DFT results

amorphous ternary oxide containing indium and gallium in a mole ratio of 1 to 5, Ga atom (neighbours O at 1.85, 1.87, 1.88 and 1.88 Å; nearest metal Ga at 2.98 Å; 5.17 Å from the defect) at an O vacancy with one H 2.8 Å away (charge 0; as H on metal; the missing O was bonded to 1 In and 2 Ga; the metals nearest to the vacant site are Ga at 2.1 Å, In at 2.2 Å, Ga at 2.6 Å, In at 2.8 Å and Ga at 3.2 Å) / LAK on r2SCAN geometries (remark: not checked against measurements; a learned potential made the glass; the isotropic part lacks core polarization; this form is never the stable one in HSE06) / isotropic ⁶⁹Ga hyperfine interaction A_iso 56.3 MHz / ⁶⁹Ga hyperfine tensor principal component with the smallest absolute value 54.5 MHz / ⁶⁹Ga HFC tensor principal value of intermediate magnitude 54.9 MHz / gallium-69 principal hyperfine parameter A of largest magnitude 59.6 MHz
amorphous ternary oxide containing indium and gallium in a mole ratio of 1 to 2, metal with the most spin at an O vacancy holding one H (charge 0; with one electron trapped on metals) / LAK on r2SCAN geometries (remark: not checked against measurements; a learned potential made the glass; the isotropic part lacks core polarization; such forms are almost never the stable ones; some sites may ionize in a larger cell; some sites have a separate and much higher structure than the next lower charge's) / A_iso(⁶⁹Ga), averaged over 14 sites where that is Ga 2565 MHz / lowest isotropic hyperfine coupling of gallium-69 over 14 sites where that is Ga 1434 MHz / isotropic ⁶⁹Ga hyperfine coupling, highest of 14 sites where that is Ga 3986 MHz / scatter (1σ) of the isotropic ⁶⁹Ga hyperfine coupling over 14 sites where that is Ga 851 MHz
Ga₂O₃ in the amorphous phase, Ga atom (neighbours O at 1.83, 1.87, 1.87 and 1.88 Å; nearest metal Ga at 2.97 Å; 4.08 Å from the defect) at an O vacancy with one H 3.4 Å away (charge 0; as H on metal; the missing O was bonded to 3 Ga; the metals nearest to the vacant site are Ga at 2.2 Å, Ga at 2.4 Å, Ga at 2.6 Å, Ga at 3.1 Å and Ga at 3.3 Å) / LAK on r2SCAN geometries (remark: not checked against measurements; a learned potential made the glass; the isotropic part lacks core polarization; this form is never the stable one in HSE06) / isotropic ⁶⁹Ga hyperfine interaction A_iso 35.7 MHz / ⁶⁹Ga hyperfine tensor principal component with the smallest absolute value 33.1 MHz / ⁶⁹Ga HFC tensor principal value of intermediate magnitude 33.4 MHz / gallium-69 principal hyperfine parameter A of largest magnitude 40.7 MHz
amorphous ternary oxide containing gallium and zinc in a mole ratio of 5 to 1, Ga atom (neighbours O at 1.78, 1.85, 1.86 and 1.88 Å; nearest metal Ga at 3.05 Å; 2.3 Å from the defect) at an O vacancy with two H 3.8 and 4.0 Å away (charge +1; as unbonded H and H on metal; the missing O was bonded to 3 Ga; the metals nearest to the vacant site are Ga at 1.7 Å, Ga at 2.1 Å, Ga at 2.5 Å, Ga at 3.0 Å and Ga at 3.4 Å) / LAK on r2SCAN geometries (remark: a learned potential made the glass; the isotropic part lacks core polarization; this form is never the stable one in HSE06) / isotropic ⁶⁹Ga hyperfine interaction A_iso -115 MHz / ⁶⁹Ga hyperfine tensor principal component with the smallest absolute value -110 MHz / ⁶⁹Ga HFC tensor principal value of intermediate magnitude -116 MHz / gallium-69 principal hyperfine parameter A of largest magnitude -118 MHz
amorphous In-Ga oxide (In:Ga = 1:1), Ga atom (neighbours O at 1.84, 1.90 and 1.91 Å; nearest metal In at 3.06 Å; 2.83 Å from the defect) with the most spin in its sphere at an O vacancy holding one H (charge 0; as H on metal; the missing O was bonded to 1 In and 2 Ga; nearest metals Ga at 1.8 Å, In at 2.1 Å, Ga at 2.8 Å, In at 3.5 Å and Ga at 3.7 Å) / DFT-r2SCAN (remark: not checked against measurements; a learned potential made the glass; it may ionize in a larger cell; this method's Ga and In couplings were 30 to 70% too small in two measured radicals; the isotropic part lacks core polarization; this form is never the stable one in HSE06) / isotropic ⁶⁹Ga hyperfine interaction A_iso 3490 MHz / ⁶⁹Ga hyperfine tensor principal component with the smallest absolute value 3412 MHz / ⁶⁹Ga HFC tensor principal value of intermediate magnitude 3414 MHz / gallium-69 principal hyperfine parameter A of largest magnitude 3645 MHz
amorphous Ga-Zn oxide (Ga:Zn = 2:1), Ga atom (neighbours O at 1.88, 1.92, 1.99 and 2.00 Å; nearest metal Ga at 2.91 Å; 1.65 Å from the defect) with the most spin in its sphere at an O vacancy (charge +1; the missing O was bonded to 2 Ga and 1 Zn; nearest metals Ga at 1.6 Å, Zn at 1.8 Å, Ga at 3.1 Å, Zn at 3.3 Å and Ga at 3.5 Å) / HSE06 on r2SCAN geometries (remark: not checked against measurements; a learned potential made the glass; this method's Ga and In couplings were 30 to 70% too small in two measured radicals; the isotropic part lacks core polarization; this form is never the stable one in HSE06) / isotropic ⁶⁹Ga hyperfine interaction A_iso 2337 MHz / ⁶⁹Ga hyperfine tensor principal component with the smallest absolute value 2283 MHz / ⁶⁹Ga HFC tensor principal value of intermediate magnitude 2284 MHz / gallium-69 principal hyperfine parameter A of largest magnitude 2445 MHz
amorphous In-Ga-Zn-O (In:Ga:Zn = 2:3:1), Ga atom (neighbours O at 1.87, 1.87 and 1.99 Å; nearest metal Ga at 2.82 Å; 1.98 Å from the defect) with the most spin in its sphere at an O vacancy holding one H (charge 0; as H on metal; the missing O was bonded to 2 In and 2 Ga; nearest metals Ga at 2.0 Å, Ga at 2.0 Å, In at 2.5 Å, In at 2.5 Å and In at 3.5 Å) / LAK on r2SCAN geometries (remark: not checked against measurements; a learned potential made the glass; the isotropic part lacks core polarization; this form is never the stable one in HSE06) / isotropic ⁶⁹Ga hyperfine interaction A_iso 3380 MHz / ⁶⁹Ga hyperfine tensor principal component with the smallest absolute value 3296 MHz / ⁶⁹Ga HFC tensor principal value of intermediate magnitude 3298 MHz / gallium-69 principal hyperfine parameter A of largest magnitude 3546 MHz